Relaxed structures from a DFT study of these cases:
- tetrakis(dimethylamido)hafnium adsorbed on bare tetragonal W2N(001), of the β-Mo2N type
- the reaction Hf(NMe2)4 → C8H23HfN4* + H* (by C-H scission, on the surface's metal atoms; Hf(NMe2)4 = tetrakis(dimethylamido)hafnium) on bare tetragonal W2N(001), of the β-Mo2N type
- the reaction Hf(NMe2)4 → Hf(NMe2)3* + NMe2* (Hf(NMe2)4 = tetrakis(dimethylamido)hafnium) on bare tetragonal W2N(001), of the β-Mo2N type

They can include metastable forms and reference structures, such as a clean host or a free molecule. Learned potentials proposed many of the starting structures, and made any amorphous part.

A slab (C8H24HfN36W64), relaxed in r2SCAN+rVV10 with the first 48 atoms held:
133
Lattice="12.1025 0 0 0 12.1025 0 0 0 27.5" pbc="T T F"
W 3.026 0 6
W 9.077 0 6
W 0 3.026 6
W 6.051 3.026 6
W 3.026 6.051 6
W 9.077 6.051 6
W 0 9.077 6
W 6.051 9.077 6
N 4.538 1.513 6.143
N 10.59 1.513 6.143
N 1.513 4.538 6.143
N 7.564 4.538 6.143
N 4.538 7.564 6.143
N 10.59 7.564 6.143
N 1.513 10.59 6.143
N 7.564 10.59 6.143
W 0 0 6.286
W 6.051 0 6.286
W 3.026 3.026 6.286
W 9.077 3.026 6.286
W 0 6.051 6.286
W 6.051 6.051 6.286
W 3.026 9.077 6.286
W 9.077 9.077 6.286
W 1.513 1.513 7.96
W 7.564 1.513 7.96
W 4.538 4.538 7.96
W 10.59 4.538 7.96
W 1.513 7.564 7.96
W 7.564 7.564 7.96
W 4.538 10.59 7.96
W 10.59 10.59 7.96
N 3.026 0 8.103
N 9.077 0 8.103
N 0 3.026 8.103
N 6.051 3.026 8.103
N 3.026 6.051 8.103
N 9.077 6.051 8.103
N 0 9.077 8.103
N 6.051 9.077 8.103
W 4.538 1.513 8.246
W 10.59 1.513 8.246
W 1.513 4.538 8.246
W 7.564 4.538 8.246
W 4.538 7.564 8.246
W 10.59 7.564 8.246
W 1.513 10.59 8.246
W 7.564 10.59 8.246
W 9.074 3.024 9.991
W 6.072 0.005 10.15
W 12.08 0.026 10.082
N 1.514 1.516 10.088
N 7.584 1.518 10.06
W 3.013 3.014 10.056
N 4.538 4.536 10.068
N 10.585 4.522 10.061
W 6.038 6.064 10.146
N 1.515 7.554 10.065
N 7.567 7.561 10.07
W 3.094 9.008 10.064
W 9.088 9.086 10.066
N 4.551 10.588 10.064
N 10.587 10.586 10.088
W 12.092 6.03 10.155
W 6.006 2.991 10.322
W 3.017 6.021 10.329
W 9.116 6.098 10.327
W 6.08 9.084 10.331
W 0.009 3.004 10.384
W 0.004 9.104 10.36
W 2.996 12.092 10.357
W 9.104 12.096 10.378
W 7.56 4.542 11.907
W 1.594 10.502 11.932
W 4.507 1.557 11.951
W 1.571 4.501 11.961
W 4.52 7.582 11.97
W 10.55 7.607 11.959
W 7.602 10.539 11.96
W 7.426 1.463 12.068
W 10.476 1.641 12.058
N 8.992 3.095 12.087
W 4.603 4.578 12.077
W 10.626 4.666 12.082
W 1.538 7.506 12.063
W 7.521 7.505 12.078
W 4.586 10.563 12.063
W 1.347 1.383 12.233
N 2.977 2.961 12.188
N 9.143 9.133 12.201
W 10.707 10.785 12.231
N 3.057 9.039 12.339
N 0.046 6.085 12.386
N 6.038 6.066 12.382
N 6.007 12.05 12.384
N 0.561 11.54 13.103
H 9.937 4.192 14.102
N 10.142 2.055 14.247
H 8.359 0.926 14.263
N 1.605 1.463 14.407
N 10.616 10.552 14.413
Hf 11.632 0.497 14.544
H 8.126 2.695 14.453
H 1.311 3.569 14.488
H 11.612 3.553 14.463
H 10.938 8.453 14.541
C 10.552 3.397 14.635
H 0.313 9.439 14.564
H 8.6 11.181 14.596
H 2.508 11.653 14.628
H 3.645 0.91 14.65
C 8.77 1.843 14.717
H 2.918 3.037 14.942
C 11.381 9.402 14.908
H 8.856 9.458 14.865
C 2.639 0.578 14.968
C 1.855 2.775 15.013
C 9.289 10.453 15.031
H 10.337 3.618 15.688
H 8.709 1.711 15.805
H 11.362 9.359 16.004
H 2.615 0.602 16.065
H 1.56 2.787 16.071
H 9.347 10.63 16.114
H 0.804 11.061 16.515
N 11.554 0.579 16.636
H 10.296 2.162 17.201
C 0.279 11.672 17.262
C 10.92 1.386 17.646
H 1.055 0.009 17.911
H 11.795 10.978 17.887
H 10.276 0.787 18.312
H 11.656 1.891 18.295
